DFT results

Formula & Space group & Case & Method & Remark & Result \\
\hline
wurtzite AlN & P63mc, #186 & interstitial oxygen (O(i)), μ_tot(q = 0) = 0 μB, μ_tot(q = -1) = 1 μB & HISS + one-dimensional multiphonon theory with HSE06 coupling & one charge is never the lowest (negative U); the carrier changes its orbital on the way; one vibration describes it poorly; other routes probably dominate; such values missed their lab check badly, and real capture can be far faster & σp (direct multiphonon, 300 K, q = -1) 4.9e-19 cm² \\
HfZrO4 & Pc, #7 & nitrogen-for-oxygen substitution (NO), at an O site coordinated by 2 Hf and 1 Zr (mean distance 2.11 Å), magnetic moment 1 μB in charge state 0 and 0 μB in charge state -1, metastable configuration in charge state -1 & HSE06 + one-dimensional multiphonon theory & one charge is never the lowest (negative U); the host also self-traps holes; from an extrapolated curve; other routes probably dominate; such values missed their lab check badly, and real capture can be far faster & σp (direct multiphonon, 300 K, q = -1) 5e-16 cm²; σp (direct multiphonon, 150 K, q = -1) 2.7e-16 cm²; σp (direct multiphonon, 450 K, q = -1) 1.1e-15 cm²; direct multiphonon rate coefficient for hole capture at T = 300 K into the defect with initial charge q = -1 3.7e-09 cm³/s; Ea of the hole-capture cross-section σp(T) around 300 K (initial charge state q = -1) 0.04 eV \\
wurtzite GaN & P63mc, #186 & vacancy-aluminum pair (VGa–AlGa), μ_tot(q = 0) = 3 μB, μ_tot(q = -1) = 2 μB & r2SCAN + one-dimensional multiphonon theory with HSE06 coupling & the spin is unsure; other routes probably dominate; such values missed their lab check badly, and real capture can be far faster & σp (direct multiphonon, 300 K, q = -1) 2.9e-16 cm² \\
β-Ga2O3 & - & bromine-for-oxygen substitution (BrO), O site type: 3 × Ga at mean 1.91 Å, spin polarization 0 μB at q = +3 and 1 μB at q = +2 & HSE06 + one-dimensional multiphonon theory & one charge is never the lowest (negative U); from an extrapolated curve; other routes probably dominate; such values missed their lab check badly, and real capture can be far faster & direct nonradiative multiphonon electron capture cross section at T = 300 K, initial charge state +3 4.7e-15 cm²; direct nonradiative multiphonon electron capture cross section at T = 150 K, initial charge state +3 4e-15 cm²; direct nonradiative multiphonon electron capture cross section at T = 450 K, initial charge state +3 6.6e-15 cm²; electron capture coefficient Cn at 300 K by direct multiphonon capture, initial charge state +3 1.1e-07 cm³/s; Eσ for electron capture near 300 K, initial charge state q = +3 0.02 eV \\